First-principles data

| Crystal | Space group | Case | Functional | Remark | Result |
|---|---|---|---|---|---|
| La2Mn3ZnGe4 | P-4m2, tetragonal | V_La[0] center, 30-atom supercell, elemental reference states | r²SCAN | doubtful | defect formation enthalpy ΔHf 3.85 eV |
| La2Pt4CuSi3 | C222, orthorhombic | - | r2SCAN+rVV10 | - | density of states within about 0.4 eV of the Fermi energy 0.480 states/eV per atom |
| (100)-oriented Ta6Nb surface | C2/m, monoclinic | 5.1-Å-thick slab | r²SCAN | - | vacuum work function 4.11 eV |
| RbLiTe | P4/nmm, tetragonal | Cs_Rb center, 1 in every 16 substituted | HSE | - | substitution energy E_sub 0.03 eV |